Simulation summary

| Crystal | Symmetry | System | Method | Remark | Result |
|---|---|---|---|---|---|
| tetragonal LaRhPdSi2 | I-4m2, no. 119 | - | SevenNet-l3i5 (machine-learned potential) | - | lowest zone-centre optic mode frequency (negative when imaginary) 86.89 cm⁻¹ |
| Rb2OsF6 | P-3m1 | neutral F interstitial, 27-atom cell | LDA | - | DOS near EF (about ±0.4 eV) 0.429 states/eV per atom; spin polarization near the Fermi level -79.75 %; net spin magnetisation per cell 5 Bohr magnetons; highest spin magnetic moment among all atomic sites 1.476 Bohr magnetons |
| orthorhombic Cs2RbMnO4 | Imm2, no. 44 | (100) surface, 15.7 Å thick film | r²SCAN+rVV10 | - | conduction band minimum below the vacuum level 1.6 eV |
| MnCo3 | R-3m | - | MEAM (force field) | - | bulk modulus B0 189 GPa |
| HfZr3S6 | C2/m | C substituting for S (site 2 of 2), 1 in 18 | PBEsol | - | substitutional energy 2.9 eV |
| Zr3GeN | Cmcm | - | mBEEF | - | DOS near EF (about ±0.4 eV) 0.444 states/eV per atom |
| hexagonal Zr3PdNiCuAl3 | P-6, no. 174 | neutral Al monovacancy, supercell size: 27 atoms, reference: pure elements | PBEsol | - | E_f 3.2 eV |
| Mg4ZnSe5 | I-4m2 | - | BLYP | - | calculated Eg 2.5 eV |
| NaLaSe2 | R-3m | neutral Se vacancy, 52-atom cell, from the pure elements | PBEsol | doubtful: the run may have ended in a false, metastable or unconverged electronic or spin state | E_f 4.4 eV |
| trigonal HfSn2PtS8 | P3m1, no. 156 | neutral Sn monovacancy (site 1 of 2), periodic cell with 36 atoms | optPBE-vdW | - | calculated highest occupied to lowest unoccupied eigenvalue gap 0.000 eV |
| orthorhombic V2Ni3 | Cmcm, no. 63 | - | PBEsol+SOC | - | magnetic moment 0.3 Bohr magnetons per atom |
| In2GaAlO6 | R-3 | - | SevenNet-0 (machine-learned potential) | - | bulk modulus B0 138 GPa |
| tetragonal NiTaO4 | I41md, no. 109 | (110) surface, 4.6 Å thick film | HSE06 | - | ionisation energy 8.8 eV |
| orthorhombic MgYRh | Pnma, no. 62 | (001) surface, 12.7 Å thick film | HSE06 | - | calculated Eg 0.0 eV |
| rhombohedral ordered In0.5Al0.5N | R3m, no. 160 | As at the N position (next to 1 Al and 3 In), sublattice concentration 1/16 | SG4 | - | substitutional energy 3.7 eV |
| Pt4Pd5Ge4 | I4/m | (101) surface, 7.4 Å film | HISS | doubtful: it includes the strain energy of another functional's geometry | γ_surf 1.2 J m-2 |